formula  symmetry  case  method  remark  result
rubidium tetrabromoaurate  P21/c, no. 14  substitutional fluorine impurity at the bromine site, site 4e at 0.11 0.01 0.38  r2SCAN+rVV10 with HSE06 band edges  -  unpaired-spin count for q = +1 1; unpaired-spin count for q = 0 0.00
dysprosium stannate (110)  Fd-3m, no. 227  a half layer of O termination above a half layer of DySn, a half layer of O and DySnO3, from the bulk band edges  HSE  4f levels left out  electron affinity 2.6 eV
RuPSe  P21/c  Sb on Se's site, in the growth that favours it most  r2SCAN with HSE06 band edges  further charges may be stable  formation energy in the -1 charge state with the Fermi level at the valence band maximum 1.48 eV
W0.95Hf0.05Se2  P63/mmc  random alloy  r2SCAN+rVV10  -  volume 21 Å³/atom
IrLa3O7  Cmcm, no. 63  migration of the lanthanum vacancy, ion charge: 3, path: the easiest  r2SCAN on a learned potential's paths  -  migration barrier E_m 1.34 eV
BiAgSCl2  Cmcm, no. 63  substitutional samarium impurity at the bismuth site  r2SCAN with HSE06 band edges  4f levels left out  ε(+/0) − E_v 0.38 eV; E_c − ε(+/0) 1.58 eV
Co5Ta4As5  I-4, no. 82  substitutional tin impurity at the arsenic site, site 8g at 0.09 0.21 0.75  r2SCAN with HSE06 band edges  further charges may be stable  luminescence band width at 300 K for capture of a hole by the defect with charge -1 0.28 eV
AgCu7  Fm-3m, no. 225  neutral copper vacancy, site 24d at 0 0.25 0.25, Cu-rich  r²SCAN  -  formation energy of the unrelaxed defect 1.03 eV; net moment change 0.0 μ_B